1. (11-20)-oriented Br6CaCsSb surface in P312, #149, 11.0 Å film: HISS theoretical smallest direct gap 3.861 eV